With DFT (r2SCAN), we obtain for B2BaO8Si2 (space group No. 150) an electronic part of the relative permittivity (εel) of 2.66, a frequency of the lowest-lying optical mode of 89 1/cm, a frequency of the highest optical mode at the Γ point (LO–TO splitting included) of 1431 1/cm and a dielectric factor 1/ε∞ − 1/ε0 in the Fröhlich coupling of 0.243.

With DFT (r2SCAN), we obtain for PbS (space group No. 62) an electronic part of the relative permittivity (εel) of 11.56. Experiment gives PbS (NaCl type, Fm-3m) an electronic permittivity of 17.2 (300 K).

With hybrid DFT (HSE06), we obtain for BaSi(BO3)2 (space group R-3) an electronic part of the relative permittivity (εel) of 2.91, a minimum optical phonon frequency at q = 0 of 113 1/cm and a frequency of the highest optical mode at the Γ point (LO–TO splitting included) of 1434 1/cm.

With DFT (r2SCAN), we obtain for CsPbBr3 (space group P4/mbm) an electronic part of the relative permittivity (εel) of 4.12.

Calculations on B3As2PO12 (space group C2) with DFT (r2SCAN) yield an electronic part of the relative permittivity (εel) of 2.94, a frequency of the lowest-lying optical mode of 91 1/cm, a frequency of the highest optical mode at the Γ point (LO–TO splitting included) of 1281 1/cm and a negative-permittivity bandwidth in the 770–1250 cm⁻¹ range of 116 1/cm.

With DFT (r2SCAN), we obtain for La2O15Si6 (space group No. 176) an electronic part of the relative permittivity (εel) of 2.73, a minimum optical phonon frequency at q = 0 of 53 1/cm and a frequency of the highest optical mode at the Γ point (LO–TO splitting included) of 1186 1/cm.

With DFT (r2SCAN), we obtain for SiN2 (space group Pa-3) an electronic part of the relative permittivity (εel) of 5.20, a minimum optical phonon frequency at q = 0 of 419 1/cm, a frequency of the highest optical mode at the Γ point (LO–TO splitting included) of 1020 1/cm and a dielectric factor 1/ε∞ − 1/ε0 in the Fröhlich coupling of 0.0984.

Calculations on O3RbTa (space group No. 221) with DFT (r2SCAN) yield an electronic part of the relative permittivity (εel) of 5.16, a minimum optical phonon frequency at q = 0 of -135 1/cm and a frequency of the highest optical mode at the Γ point (LO–TO splitting included) of 731 1/cm.

Calculations on Li2O15Si7 (space group No. 39) with DFT (r2SCAN) yield an electronic part of the relative permittivity (εel) of 2.25.

Calculations on GeBr2 (space group P-3) with DFT (r2SCAN) yield an electronic part of the relative permittivity (εel) of 5.10.

With DFT (r2SCAN), we obtain for β-Li2O4S (space group No. 14) an electronic part of the relative permittivity (εel) of 2.19, a frequency of the lowest-lying optical mode of 75 1/cm, a frequency of the highest optical mode at the Γ point (LO–TO splitting included) of 1228 1/cm and a dielectric factor 1/ε∞ − 1/ε0 in the Fröhlich coupling of 0.229.

With DFT (r2SCAN), we obtain for LuAlF6 (space group P21/c) an electronic part of the relative permittivity (εel) of 1.96, a minimum optical phonon frequency at q = 0 of 53 1/cm and a frequency of the highest optical mode at the Γ point (LO–TO splitting included) of 713 1/cm.